Relaxed structures from a DFT study of As on Ga's site at the As core of the Frank partial of vacancy type in GaAs (F-43m)

They can include metastable forms and reference structures, such as a clean host or a free molecule. Learned potentials proposed many of the starting structures, and made any amorphous part.

The defect in the dipole's cell (As309Ga307, charge +2), relaxed in r2SCAN:
616
Lattice="21.3215 -21.2769 -1.8854 20.0624 21.2769 1.9412 0 0 16.0337" pbc="T T T"
As 23.979 -11.886 0.047
Ga 26.297 -11.053 0.024
As 26.291 -8.592 0.031
Ga 28.532 -7.614 0.006
As 33.066 -7.422 0.036
Ga 7.86 -6.65 0.04
As 28.5 -5.205 0.021
Ga 24.003 -4.549 0.042
As 7.898 -4.191 0.027
Ga 30.546 -3.881 0.034
As 35.276 -3.72 0.05
Ga 10.264 -3.624 -0.041
Ga 3.343 -2.975 0.025
As 24.097 -2.114 0.042
Ga 29.53 -1.693 0.038
Ga 26.358 -1.22 0.022
As 3.482 -0.494 0.035
As 37.709 -0.35 0.046
As 19.108 -18.343 0.09
Ga 21.497 -17.586 0.09
As 21.597 -15.123 0.069
Ga 23.96 -14.353 0.051
Ga 16.957 -14.104 0.076
As 17.005 -11.637 0.07
Ga 19.354 -10.954 0.064
Ga 12.438 -10.409 0.077
As 19.377 -8.502 0.065
As 12.444 -7.954 0.089
Ga 21.702 -7.761 0.053
Ga 14.814 -7.389 0.061
Ga 35.276 -6.24 0.053
As 21.701 -5.314 0.056
As 14.836 -4.955 0.065
Ga 17.186 -4.327 0.072
Ga 37.639 -2.843 0.053
As 17.232 -1.906 0.096
Ga 19.551 -1.172 0.072
Ga 12.638 -0.584 0.095
Ga 14.945 2.117 0.227
As 12.583 1.765 0.851
Ga 9.474 7.619 1.821
Ga 7.401 3.478 1.901
As 7.418 6.128 1.906
As 14.143 7.703 1.939
As 9.53 10.072 1.881
Ga 11.688 11.368 1.923
Ga 27.501 -14.325 2.001
As 27.49 -11.809 2.03
Ga 29.682 -10.608 2.025
As 29.756 -8.146 2.035
Ga 25.149 -7.778 2.037
Ga 31.884 -6.769 2.046
As 25.142 -5.324 2.043
Ga 27.397 -4.389 2.024
As 31.879 -4.253 2.041
As 4.479 -3.867 2.03
Ga 6.862 -3.224 2.046
Ga 34.055 -2.92 2.047
As 27.718 -1.956 2.029
Ga 22.99 -1.249 2.05
As 7.112 -0.742 2.047
As 34.068 -0.299 2.039
Ga 4.79 0.285 2.021
Ga 38.95 0.456 2.049
Ga 31.879 0.992 2.029
As 22.984 1.179 2.047
Ga 25.293 1.953 2.029
As 4.966 2.787 1.998
As 32.161 3.475 2.02
Ga 34.548 4.029 2.023
As 25.303 4.361 2.021
As 18.542 4.528 2.05
Ga 27.652 4.923 2.017
Ga 20.832 5.305 2.028
As 34.659 6.516 2.012
As 27.73 7.358 2.002
As 20.854 7.743 1.995
Ga 30.113 7.857 2.006
Ga 23.169 8.479 1.995
Ga 16.383 8.616 1.974
As 30.127 10.315 1.997
As 23.189 10.919 1.98
As 16.324 11.053 1.951
Ga 25.529 11.596 1.985
Ga 18.628 11.88 1.965
As 25.557 14.039 1.974
As 18.639 14.332 1.954
Ga 20.977 15.104 1.963
As 21.035 17.56 1.955
As 22.684 -18.413 2.098
Ga 17.943 -17.492 2.092
As 25.145 -15.161 2.055
As 18.072 -15.013 2.08
Ga 20.437 -14.284 2.074
As 20.485 -11.819 2.067
As 13.55 -11.34 2.071
Ga 22.823 -11.056 2.052
Ga 15.906 -10.718 2.075
As 22.84 -8.596 2.054
As 15.919 -8.265 2.077
As 8.957 -7.576 2.052
Ga 18.271 -7.625 2.07
Ga 11.308 -6.967 2.063
As 18.285 -5.186 2.077
As 11.315 -4.485 2.062
Ga 20.604 -4.456 2.063
Ga 13.723 -4.105 2.069
As 20.679 -2.018 2.067
As 13.681 -1.706 2.07
Ga 16.064 -1.069 2.085
As 16.251 1.324 2.102
Ga 18.52 2.097 2.067
Ga 14.06 5.306 2.101
As 11.638 4.808 2.479
As 12.744 1.512 3.365
As 10.89 6.916 3.665
Ga 12.925 8.317 3.913
As 12.903 10.745 3.926
As 15.149 14.267 3.944
As 17.498 17.604 3.947
As 19.963 20.874 3.945
Ga 26.286 -11.059 4.035
As 26.283 -8.594 4.043
As 12.447 -7.94 4.044
Ga 28.505 -7.579 4.028
As 33.073 -7.451 4.044
As 28.484 -5.18 4.038
Ga 30.543 -3.878 4.042
As 35.276 -3.727 4.048
Ga 3.342 -2.972 4.026
Ga 29.527 -1.69 4.02
Ga 26.359 -1.226 4.046
As 3.481 -0.49 4
Ga 1.152 0.392 3.994
As 30.535 0.498 4.037
Ga 35.362 0.52 4.035
As 26.397 1.155 4.042
Ga 15.032 2.131 4.033
As 8.537 2.584 4.004
As 35.621 3.049 4.031
Ga 3.759 3.636 3.98
As 28.739 4.118 4.041
As 21.915 4.452 4.041
Ga 31.13 4.474 4.036
Ga 24.224 5.192 4.041
As 31.217 6.933 4.015
Ga 33.586 7.475 4.019
As 24.277 7.621 4.001
As 17.459 7.79 3.998
Ga 26.62 8.273 3.985
Ga 19.753 8.592 4.003
As 26.645 10.705 3.984
As 19.753 11.036 3.977
Ga 29.022 11.244 3.998
Ga 15.145 11.794 3.954
Ga 22.078 11.793 3.982
As 22.111 14.243 3.971
Ga 24.462 14.947 3.98
Ga 17.469 15.138 3.956
Ga 19.867 18.399 3.954
As 19.111 -18.343 4.099
Ga 21.501 -17.588 4.101
As 21.597 -15.124 4.08
Ga 23.959 -14.354 4.064
Ga 16.956 -14.109 4.082
As 23.971 -11.887 4.059
As 17.006 -11.642 4.076
Ga 19.355 -10.955 4.072
Ga 12.444 -10.396 4.06
As 19.379 -8.503 4.072
Ga 21.704 -7.763 4.06
Ga 14.813 -7.366 4.086
Ga 7.859 -6.655 4.062
Ga 35.276 -6.251 4.058
As 21.704 -5.316 4.064
As 14.826 -4.924 4.098
Ga 24.007 -4.552 4.05
Ga 17.182 -4.32 4.082
As 7.897 -4.192 4.068
Ga 37.636 -2.845 4.061
As 24.097 -2.117 4.056
As 17.23 -1.899 4.074
Ga 19.549 -1.164 4.062
Ga 12.69 -0.775 4.134
As 37.707 -0.351 4.051
Ga 8.233 0.08 4.128
As 19.552 1.267 4.1
Ga 21.855 2.018 4.053
As 15.175 4.526 4.09
Ga 17.442 5.358 4.053
Ga 10.262 -3.655 4.17
Ga 10.992 3.08 4.181
As 10.342 -1.237 4.808
Ga 28.615 1.826 4.797
Ga 9.574 7.327 5.796
As 9.607 9.882 5.831
As 7.37 6.134 5.891
As 14.006 7.547 5.946
Ga 11.686 11.325 5.928
Ga 27.511 -14.324 6.043
As 27.499 -11.814 6.032
Ga 29.718 -10.667 5.955
As 29.771 -8.185 6.001
Ga 25.148 -7.778 6.05
Ga 31.882 -6.775 6.038
Ga 27.393 -4.379 6.045
As 31.88 -4.253 6.044
As 4.463 -3.859 6.037
As 27.735 -1.952 6.045
As 34.127 -0.331 6.047
Ga 4.659 0.327 6.021
Ga 31.936 0.871 6.038
Ga 25.22 1.913 6.036
As 4.957 2.809 5.988
As 32.158 3.41 6.028
Ga 7.384 3.582 5.995
Ga 34.533 4.02 6.033
As 25.343 4.342 6.028
Ga 27.676 5.059 6.023
Ga 20.81 5.294 6.047
As 34.658 6.508 6.025
As 27.718 7.457 6.009
As 20.866 7.734 6.004
Ga 30.118 7.878 6.013
Ga 16.264 8.531 5.986
Ga 23.177 8.481 6.004
As 30.136 10.331 6.005
As 23.191 10.919 5.989
As 16.288 10.991 5.964
Ga 25.536 11.579 5.995
Ga 18.597 11.85 5.976
As 25.56 14.028 5.988
As 18.625 14.309 5.963
Ga 20.967 15.094 5.971
As 21.033 17.554 5.96
As 22.696 -18.41 6.108
Ga 17.94 -17.49 6.098
As 25.153 -15.158 6.071
As 18.072 -15.011 6.088
Ga 20.436 -14.283 6.083
As 20.484 -11.818 6.077
As 13.541 -11.319 6.077
Ga 22.821 -11.054 6.065
Ga 15.905 -10.73 6.079
As 22.839 -8.594 6.065
As 15.921 -8.282 6.079
As 8.976 -7.585 6.062
Ga 18.269 -7.628 6.078
Ga 11.361 -7.096 6.077
As 25.142 -5.324 6.055
As 18.281 -5.191 6.083
As 11.405 -4.668 6.082
Ga 20.599 -4.462 6.069
Ga 13.735 -3.995 6.105
Ga 6.829 -3.179 6.059
Ga 34.07 -2.938 6.052
As 20.651 -2.026 6.074
Ga 22.966 -1.261 6.057
Ga 16.189 -1.021 6.095
As 6.916 -0.65 6.074
Ga 38.957 0.454 6.057
As 22.939 1.167 6.054
As 16.035 1.384 6.147
Ga 18.375 2.114 6.089
As 18.506 4.54 6.079
Ga 13.894 5.098 6.071
As 13.837 -1.544 6.152
As 12.082 3.468 6.324
As 10.369 -1.192 7.34
Ga 28.616 1.828 7.27
As 10.725 6.861 7.853
Ga 12.834 8.218 7.943
As 12.878 10.681 7.937
Ga 26.3 -11.059 8.047
As 26.292 -8.596 8.049
Ga 28.532 -7.615 8.019
As 33.066 -7.436 8.047
As 28.499 -5.206 8.036
As 7.91 -4.18 8.043
Ga 30.544 -3.881 8.047
Ga 10.272 -3.623 7.983
Ga 3.349 -2.962 8.042
Ga 26.357 -1.221 8.038
Ga 8.317 0.195 7.957
Ga 1.157 0.395 8.029
As 30.534 0.497 8.038
As 26.399 1.159 8.031
As 8.584 2.807 8.034
As 35.621 3.046 8.037
Ga 3.777 3.64 7.996
As 28.74 4.123 8.01
As 21.92 4.449 8.046
Ga 31.132 4.475 8.016
Ga 24.227 5.19 8.015
As 31.218 6.935 8.016
Ga 33.583 7.49 8.023
As 24.278 7.62 8.012
As 17.452 7.785 7.987
Ga 26.62 8.269 8.03
Ga 19.748 8.587 7.994
As 26.644 10.702 8.01
As 19.752 11.033 7.981
Ga 29.019 11.239 8.01
Ga 15.115 11.771 7.958
Ga 22.077 11.792 7.988
As 22.109 14.244 7.978
As 15.141 14.254 7.951
Ga 24.459 14.952 7.983
Ga 17.463 15.133 7.963
As 17.499 17.602 7.954
Ga 19.872 18.402 7.962
As 19.986 20.878 7.954
As 19.107 -18.342 8.103
Ga 21.495 -17.584 8.103
As 21.599 -15.121 8.088
Ga 23.962 -14.349 8.079
Ga 16.958 -14.105 8.092
As 23.979 -11.885 8.066
As 17.006 -11.637 8.087
Ga 19.355 -10.954 8.081
Ga 12.439 -10.408 8.094
As 19.378 -8.502 8.081
As 12.447 -7.952 8.106
Ga 21.703 -7.762 8.07
Ga 14.815 -7.384 8.079
Ga 7.865 -6.647 8.056
Ga 35.273 -6.249 8.066
As 21.701 -5.315 8.073
As 14.836 -4.947 8.083
Ga 24.003 -4.551 8.058
Ga 17.186 -4.321 8.09
As 35.275 -3.726 8.065
Ga 37.635 -2.847 8.069
As 24.096 -2.115 8.058
As 17.23 -1.899 8.115
Ga 29.528 -1.693 8.053
Ga 19.55 -1.17 8.091
Ga 12.673 -0.573 8.129
As 3.492 -0.478 8.051
As 37.705 -0.352 8.062
Ga 35.361 0.518 8.058
As 19.556 1.262 8.061
Ga 21.857 2.016 8.058
As 15.091 4.537 8.126
Ga 17.376 5.356 8.084
Ga 10.729 4.336 8.163
Ga 14.925 2.134 8.251
As 12.564 1.766 8.93
Ga 9.48 7.573 9.804
As 14.098 7.671 9.947
As 9.537 10.036 9.89
Ga 11.682 11.35 9.927
Ga 29.685 -10.615 10.026
As 29.758 -8.15 10.044
Ga 27.397 -4.389 10.04
As 4.499 -3.844 10.043
Ga 6.887 -3.179 10.045
As 27.719 -1.957 10.045
As 7.165 -0.668 10.032
Ga 4.806 0.305 10.031
Ga 31.879 0.992 10.045
Ga 25.293 1.952 10.046
As 4.97 2.807 10.02
As 32.161 3.475 10.036
Ga 7.379 3.59 10.03
Ga 34.548 4.029 10.039
As 25.305 4.36 10.037
Ga 27.654 4.923 10.033
Ga 20.818 5.305 10.045
As 7.378 6.172 9.955
As 34.66 6.516 10.028
As 27.732 7.357 10.019
As 20.854 7.743 10.008
Ga 30.115 7.856 10.022
Ga 23.169 8.481 10.01
Ga 16.345 8.597 9.983
As 30.131 10.312 10.013
As 23.192 10.922 9.996
As 16.311 11.037 9.967
Ga 25.532 11.601 10.001
Ga 18.618 11.873 9.98
As 25.563 14.046 9.99
As 18.637 14.326 9.97
Ga 20.977 15.105 9.979
As 21.04 17.563 9.971
As 22.674 -18.412 10.109
Ga 17.943 -17.492 10.108
As 25.144 -15.161 10.087
As 18.073 -15.013 10.096
Ga 20.438 -14.284 10.093
Ga 27.501 -14.323 10.077
As 20.486 -11.82 10.085
As 27.49 -11.808 10.061
As 13.551 -11.341 10.087
Ga 22.824 -11.057 10.072
Ga 15.907 -10.719 10.09
As 22.841 -8.596 10.071
As 15.92 -8.265 10.092
Ga 25.15 -7.778 10.054
As 8.961 -7.58 10.064
Ga 18.272 -7.624 10.086
Ga 11.311 -6.966 10.079
Ga 31.883 -6.77 10.053
As 25.142 -5.325 10.059
As 18.286 -5.185 10.093
As 11.319 -4.482 10.085
Ga 20.604 -4.456 10.079
As 31.878 -4.252 10.052
Ga 13.725 -4.101 10.089
Ga 34.055 -2.92 10.061
As 20.679 -2.019 10.084
As 13.684 -1.699 10.106
Ga 22.989 -1.25 10.066
Ga 16.066 -1.063 10.11
As 34.067 -0.299 10.055
Ga 38.947 0.456 10.062
As 22.985 1.177 10.062
As 16.235 1.332 10.124
Ga 18.509 2.1 10.085
As 18.523 4.53 10.069
Ga 13.977 5.277 10.16
As 11.553 4.757 10.581
As 12.715 1.536 11.482
As 10.866 6.91 11.689
Ga 12.91 8.314 11.926
As 12.896 10.744 11.938
Ga 28.508 -7.58 12.04
Ga 3.342 -2.972 12.036
Ga 29.527 -1.691 12.036
As 3.476 -0.49 11.998
Ga 1.149 0.393 12.001
As 35.621 3.049 12.047
Ga 3.744 3.636 12.004
As 31.218 6.933 12.032
Ga 33.587 7.474 12.035
As 24.278 7.621 12.015
As 17.457 7.79 12
Ga 26.62 8.272 12
Ga 19.752 8.593 12.011
As 26.646 10.705 11.999
As 19.756 11.039 11.99
Ga 29.024 11.24 12.012
Ga 15.14 11.792 11.968
Ga 22.081 11.799 11.996
As 15.148 14.265 11.958
As 22.12 14.252 11.986
Ga 24.474 14.963 11.995
Ga 17.468 15.137 11.97
As 17.498 17.603 11.961
Ga 19.866 18.4 11.968
As 19.959 20.875 11.955
As 19.109 -18.343 12.116
Ga 21.498 -17.589 12.118
As 21.595 -15.125 12.1
Ga 23.957 -14.357 12.092
Ga 16.955 -14.11 12.098
As 23.971 -11.888 12.079
As 17.006 -11.643 12.092
Ga 26.284 -11.052 12.059
Ga 19.355 -10.956 12.089
Ga 12.445 -10.399 12.075
As 26.283 -8.589 12.062
As 19.379 -8.504 12.088
As 12.447 -7.944 12.06
Ga 21.705 -7.763 12.077
Ga 14.813 -7.369 12.101
As 33.07 -7.436 12.056
Ga 7.859 -6.66 12.067
Ga 35.277 -6.243 12.07
As 21.705 -5.316 12.081
As 28.486 -5.181 12.053
As 14.827 -4.928 12.114
Ga 24.007 -4.552 12.066
Ga 17.182 -4.322 12.098
As 7.896 -4.198 12.063
Ga 30.544 -3.879 12.056
As 35.276 -3.721 12.063
Ga 37.637 -2.842 12.076
As 24.098 -2.117 12.071
As 17.23 -1.901 12.094
Ga 19.549 -1.166 12.079
Ga 26.361 -1.226 12.062
As 37.708 -0.349 12.066
As 30.537 0.497 12.054
Ga 35.362 0.52 12.051
As 26.399 1.154 12.058
As 19.553 1.265 12.111
Ga 21.856 2.017 12.066
Ga 15.031 2.132 12.067
As 8.532 2.587 12.068
As 28.741 4.117 12.057
As 15.144 4.529 12.133
As 21.915 4.451 12.051
Ga 31.132 4.474 12.053
Ga 24.224 5.192 12.054
Ga 17.418 5.357 12.074
Ga 10.258 -3.659 12.195
Ga 12.676 -0.777 12.168
Ga 8.239 0.078 12.162
Ga 10.976 3.148 12.346
As 10.331 -1.249 12.845
Ga 28.617 1.826 12.814
Ga 9.566 7.342 13.801
As 9.601 9.901 13.848
As 7.394 6.079 13.943
Ga 11.683 11.345 13.934
Ga 29.71 -10.655 13.97
As 29.77 -8.176 14.019
As 6.859 -0.739 14.033
Ga 4.636 0.303 14.029
As 4.926 2.786 14.001
As 32.158 3.411 14.046
As 25.343 4.343 14.042
Ga 27.677 5.058 14.038
As 34.657 6.508 14.042
As 27.717 7.457 14.025
As 14.044 7.595 13.954
As 20.866 7.735 14.014
Ga 30.117 7.877 14.029
Ga 23.178 8.481 14.016
Ga 16.301 8.552 13.995
As 30.135 10.33 14.021
As 23.191 10.919 14.003
As 16.299 11.009 13.979
Ga 25.536 11.578 14.008
Ga 18.607 11.859 13.989
As 25.559 14.027 14.002
As 18.63 14.317 13.978
Ga 20.97 15.098 13.984
As 21.034 17.556 13.973
As 22.688 -18.414 14.127
Ga 17.941 -17.491 14.117
As 25.163 -15.168 14.089
As 18.069 -15.011 14.106
Ga 20.433 -14.284 14.101
Ga 27.529 -14.331 14.061
As 20.483 -11.819 14.094
As 27.499 -11.817 14.05
As 13.54 -11.319 14.094
Ga 22.82 -11.053 14.082
Ga 15.905 -10.732 14.096
As 22.839 -8.593 14.082
As 15.92 -8.284 14.095
Ga 25.147 -7.773 14.067
As 8.971 -7.586 14.075
Ga 18.269 -7.63 14.094
Ga 11.358 -7.104 14.092
Ga 31.883 -6.768 14.056
As 25.142 -5.32 14.073
As 18.282 -5.193 14.099
As 11.401 -4.681 14.1
Ga 20.6 -4.463 14.085
Ga 27.396 -4.381 14.061
As 31.88 -4.248 14.061
Ga 13.731 -4.006 14.121
As 4.44 -3.884 14.05
Ga 6.804 -3.234 14.054
Ga 34.071 -2.936 14.069
As 20.653 -2.028 14.089
As 27.737 -1.953 14.061
Ga 22.968 -1.261 14.073
Ga 16.181 -1.032 14.115
As 34.129 -0.329 14.064
Ga 38.959 0.454 14.073
Ga 31.937 0.871 14.055
As 22.941 1.167 14.068
Ga 25.222 1.913 14.051
Ga 18.386 2.112 14.102
Ga 7.361 3.472 14.09
Ga 34.533 4.019 14.05
As 18.515 4.539 14.086
Ga 13.896 5.163 14.124
Ga 20.816 5.295 14.056
As 13.827 -1.56 14.173
As 16.052 1.374 14.163
As 12.012 3.635 14.535
Ga 28.616 1.828 15.287
As 10.313 -1.205 15.375
As 10.822 7.164 15.873
Ga 8.134 0.095 15.962
Ga 1.155 0.39 16.047
As 26.399 1.16 16.048
As 8.579 2.522 16.005
Ga 3.769 3.625 16.015
As 28.739 4.124 16.027
Ga 31.132 4.475 16.033
Ga 24.23 5.191 16.029
As 31.217 6.935 16.033
Ga 33.582 7.489 16.04
As 24.275 7.62 16.027
As 17.467 7.791 16.004
Ga 26.618 8.269 16.046
Ga 12.979 8.369 15.96
Ga 19.759 8.589 16.01
As 26.641 10.7 16.025
As 12.908 10.784 15.952
As 19.753 11.034 15.997
Ga 29.016 11.239 16.025
Ga 15.152 11.82 15.974
Ga 22.076 11.788 16.004
As 22.101 14.236 15.994
As 15.154 14.288 15.967
Ga 24.448 14.934 16
Ga 17.476 15.15 15.978
As 17.505 17.614 15.969
Ga 19.877 18.406 15.977
As 19.989 20.88 15.967
As 30.535 0.498 16.055
Ga 35.363 0.518 16.077
As 19.563 1.259 16.075
Ga 21.863 2.015 16.073
As 35.621 3.046 16.055
As 21.924 4.45 16.058
As 15.14 4.525 16.122
Ga 17.41 5.361 16.096
As 10.528 4.776 16.184
